Compound  Space group  System  Method  Remark  Result
the reaction Rh(CO)2* → Rh(CO)* + CO* on Al/Rh-terminated RhAl(110) precovered with 5.9 Al(CH3) per nm²  -  1.01 nm² cell  harmonic transition-state theory on optB88-vdW//rev-vdW-DF2  the same calculation in rev-vdW-DF2 missed its lab check on clean surfaces' barriers; the layer rearranges into a higher form than its reference, and a lower one may exist; the saddle has no imaginary mode on a rigid slab  log₁₀(k_−1/s⁻¹), reverse step, per site with θ = 1 for each reacting adsorbate, T = 300 °C 2.6
β-Si3N4(10-10) with 4.5 NH2 and 4.5 NH per nm²  -  Al atom (bonded to 3 Cl, and to 2 N of the surface) of intact adsorbed AlCl3, coverage 0.76 per nm²  r²SCAN on r²SCAN+rVV10 geometries  -  Q_Bader of Al (ground state) 2.42 e; Bader charge of Al with the core hole (hole charge included) 2.60 e; increase in the adsorbate's Bader electron population with the core hole (an overestimate of the charge transfer) 0.30
(-201) slab in vacuum with 6 cation layers cleaved from bulk θ-Al2O3 (space group C2/m)  -  indexing cell 11.8 × 2.9 × 5.6 Å, surface cell 2×1, H2O coverage per face: 4 per 41 Å²  LDA on r²SCAN+rVV10 geometries  not checked against measurements  energy relative to bulk corundum (α phase, R-3c) and isolated H2O at 0 K -140.0 meV per cation; relative energy of the source crystal with respect to bulk corundum-type α (R-3c) 127.8 meV per cation
interstitial H in amorphous In-Ga-Zn-O with an In:Ga:Zn atomic ratio of 1:1:2  -  mean across sites  HSE06 (relaxed in HSE06) + transition-state theory with r²SCAN prefactors  a learned potential made the glass; not checked against measurements; leaves out hops that are too fast for the theory, which lowers the mean  log₁₀ Γ (Γ in s⁻¹), minimum-barrier O-to-O proton hop, charge +1, T = 400 °C 8.1
reaction Ru(CH2C(CH)CH2)* → Ru* + CH2C(CH)CH2* on Al/Ru-terminated RuAl(110)  -  -  harmonic transition-state theory on r²SCAN+rVV10//rev-vdW-DF2  the same calculation in rev-vdW-DF2 missed its lab check on barriers; the barrier may be far too high, as the path may not begin at the reactant's lowest pose; the slab's lower magnetic state isn't used  log10 of the forward rate constant in s⁻¹ at 200 °C 1.0; log10 of the forward rate constant in s⁻¹ at 300 °C 3.0; log10 of the forward rate constant in s⁻¹ at 400 °C 4.5; log₁₀(k_−1/s⁻¹), reverse step, per site with θ = 1 for each reacting adsorbate, T = 300 °C 7.8
IrO2  P42/mnm, tetragonal  rutile-type structure, shear on (001) along [010], other stresses relaxed  RPBE  past the peak, where the crystal may have given way  shear force per unit deformed area at 38.5% shear strain 31.0 GPa
second transition state in the aqueous cleavage of the Si-H bond of Si(SiH3)F2-H (a cluster model of silicon) by NH2O⁻  -  3 further explicit waters, etchant at 1 mol/L, associative path; at this point: Si-O forms and H transfer  ωB97M-V/SMD//B3LYP-D4  -  WBI(Si–H_leaving) 0.77; intrinsic atomic orbital (IAO) charge on the Si center 1.34 e; IAO charge on the leaving H -0.29 e; Wiberg index for the partially formed Si-O bond 0.36
clean low-quartz SiO2(0001) terminated by siloxane bridges  -  band of the symmetric Si-C stretch of CH3 bonded to Si (mixed with the motion of the slab's own bonds; one mode per cell) at the reacting site after the step SiMe3(NMe2) → SiMe3* + NMe2*, computational cell 1.4 nm² in area  r²SCAN+rVV10  such values missed their lab check in r2SCAN+rVV10; the product may have lower forms; less sure, as it couples to atoms that were held  band position (harmonic approximation) 606 cm^-1; ω_harm (D in place of H) 550 cm^-1